{"formula": "gas-phase dissociative electron attachment e⁻ + SnF4(NMe3) → SnF4⁻ + NMe3", "xc": "PBE0-D3(BJ)//ωB97X-D3(BJ)", "remark": "not checked against measurements", "thermochemical threshold at 0 K [eV]": -1.08}
{"formula": "the gas-phase dissociative electron attachment e⁻ + ZnI → Zn + I⁻", "xc": "B2GP-PLYP-D3(BJ)//ωB97X-D3(BJ)", "remark": "not checked against measurements", "thermochemical threshold at 0 K [eV]": -1.83}
{"formula": "reaction VO(NH2)2(g) + e⁻ → V(NH2)2(g) + O⁻(g)", "xc": "PBE0-D3(BJ)//ωB97X-D3(BJ)", "remark": "not checked against measurements", "thermochemical threshold at 0 K [eV]": 5.00}
{"formula": "process e⁻ + GeH3(SiH3) → GeH3 + SiH3⁻ (dissociative attachment, gas phase)", "xc": "PBE0-D3(BJ)//ωB97X-D3(BJ)", "remark": "not checked against measurements", "thermochemical threshold at 0 K [eV]": 1.73}
{"formula": "electron-induced loss of a singly charged hydrogen cation from gas-phase YH3 leaving neutral YH2 and 2 free electrons", "xc": "B2GP-PLYP-D3(BJ)//ωB97X-D3(BJ)", "remark": "not checked against measurements", "thermochemical threshold at 0 K [eV]": 16.54}
{"formula": "gas-phase ion-pair formation e⁻ + InMe(SMe) → In(SMe)⁺ + CH3⁻ + e⁻", "xc": "ωB97M-V//ωB97X-D3(BJ)", "remark": "not checked against measurements", "thermochemical threshold at 0 K [eV]": 8.71}
{"formula": "gas-phase ion-pair formation e⁻ + IrCp(C2H4)(CO) → IrCp(C2H4)⁻ + CO⁺ + e⁻", "xc": "PBE0-D3(BJ)//ωB97X-D3(BJ)", "remark": "not checked against measurements", "thermochemical threshold at 0 K [eV]": 15.93}
{"formula": "the gas-phase dissociative electron attachment e⁻ + SnH(CF3) → Sn(CF3)⁻ + H", "xc": "r2SCAN-D4//ωB97X-D3(BJ)", "remark": "not checked against measurements", "thermochemical threshold at 0 K [eV]": 0.72}
{"formula": "gas-phase dissociative ionization e⁻ + GeMe3I → GeMe2I⁺ + CH3 + 2 e⁻", "xc": "CCSD(T)//ωB97X-D3(BJ)", "remark": "not checked against measurements", "thermochemical threshold at 0 K [eV]": 10.16}
{"formula": "gas-phase dissociative electron attachment e⁻ + Se(OEt) → Se⁻ + OEt", "xc": "B2GP-PLYP-D3(BJ)//ωB97X-D3(BJ)", "remark": "not checked against measurements; a structure keeps a stray imaginary mode", "thermochemical threshold at 0 K [eV]": 0.45}
{"formula": "gas-phase ion-pair formation e⁻ + SnH3(NHMe) → SnH3⁻ + NHMe⁺ (rearranged) + e⁻", "xc": "r2SCAN-D4//ωB97X-D3(BJ)", "remark": "not checked against measurements", "thermochemical threshold at 0 K [eV]": 6.89}
{"formula": "the gas-phase dissociative ionization e⁻ + PtMe(cod) → Pt(cod) + CH3⁺ + 2 e⁻", "case": "cod: 1,5-cyclooctadiene", "xc": "ωB97M-V//ωB97X-D3(BJ)", "remark": "not checked against measurements", "thermochemical threshold at 0 K [eV]": 12.48}
{"formula": "the gas-phase ion-pair formation e⁻ + Si(GeH3)Cl3 → SiCl3⁻ + GeH3⁺ + e⁻", "xc": "B2GP-PLYP-D3(BJ)//ωB97X-D3(BJ)", "remark": "not checked against measurements", "thermochemical threshold at 0 K [eV]": 8.24}
{"formula": "electron-induced loss of a singly charged chlorine cation from gas-phase ScCl2 leaving neutral ScCl and 2 free electrons", "xc": "PBE0-D3(BJ)//ωB97X-D3(BJ)", "remark": "not checked against measurements; a ground state's spin is unsure", "thermochemical threshold at 0 K [eV]": 17.94}
{"formula": "HfCl3 + rearranged O2CH⁺ + 2e⁻ channel in the electron ionization of gas-phase HfCl3(O2CH)", "xc": "ωB97M-V//ωB97X-D3(BJ)", "remark": "not checked against measurements", "thermochemical threshold at 0 K [eV]": 13.13}
{"formula": "gas-phase DEA reaction CoCl(NH2) + e⁻ → Co(NH2)⁻ + Cl", "xc": "CCSD(T)//ωB97X-D3(BJ)", "remark": "not checked against measurements", "thermochemical threshold at 0 K [eV]": 3.54}